r2SCAN gives Sc$_{2}$CoCuSn$_{2}$ (P3m1) a total magnetic moment per atom of 0.0 μ_B/atom.

r2SCAN predicts that Co3Pt4Cu (P4/mmm) has an average volume per atom of 13 A^3/atom.

r2SCAN predicts that L11 PdAg (R$\bar{3}$m) has an Im ε$_{inter}$ at ħω = 0.5 eV of 21, an Im ε$_{inter}$ at ħω = 0.75 eV of 21, an Im ε$_{inter}$ at ħω = 1 eV of 23, an Im ε$_{inter}$ at ħω = 1.25 eV of 20, an Im ε$_{inter}$ at ħω = 1.5 eV of 18 and an Im ε$_{inter}$ at ħω = 2 eV of 14.

r2SCAN+rVV10 predicts that hexagonal Ge2Sb2Te5 (P-3m1) has a B$_{0}$ of 37 GPa. When it is measured, the bulk modulus is 44 GPa (trigonal, 298 K, Birch-Murnaghan fit, K' fixed at 4, high-pressure X-ray diffraction).